First-principles data

Compound  Case  Functional  Remark  Result
hydroxylated monoclinic HfO2(-111) surface (2.3 terminal OH/nm², 2.3 bridging OH/nm²)  C atom (in C3H9Si; bonded to 3 H and Si; one of 3 alike) of reacted SiMe3F (split into C3H9Si (on O) and F (on Hf)), coverage 0.76 per nm²  PBEsol ΔSCF on r2SCAN+rVV10 geometries  not checked against measurements; other products may be lower  core-level C 1s binding-energy shift (relative to C bonded to 3 H and Si in gaseous SiMe3F) -0.38 eV
clean (10-10) surface of AlN  C atom (in C4H10Al; bonded to 3 H and C; C-C 1.54 Å) of reacted AlEt3 (split into C4H10Al (on Al and N) and C2H5 (on Al)), coverage 1.08 per nm²  HSE06 ΔSCF on r2SCAN+rVV10 geometries  not checked against measurements; other products may be lower  C 1s CLS (zero at C attached to 3 H and C in gas-phase AlEt3) 0.01 eV
Ru(0001)-(2×2) with 0.25 ML of O in hcp sites  C atom (in C2H6N; bonded to 3 H and N; C-N 1.47 Å) of the adsorbed product of the step Ti(NMe2)4 → Ti(NMe2)3* + NMe2*, coverage 0.99 per nm²  r2SCAN ΔSCF on r2SCAN+rVV10 geometries  not checked against measurements; the product may have lower forms  core-level C 1s binding-energy shift (relative to C bonded to 3 H and N in gaseous Ti(NMe2)4, a mean over 8 such atoms, after adding the adsorbate-free surface's work function) -0.33 eV; initial-state part of the C 1s shift (relative to C bonded to 3 H and N in gaseous Ti(NMe2)4, a mean over 8 such atoms, after adding the adsorbate-free surface's work function) 2.00 eV; final-state (screening) part of the C 1s shift (relative to C bonded to 3 H and N in gaseous Ti(NMe2)4, a mean over 8 such atoms, after adding the adsorbate-free surface's work function) -2.33 eV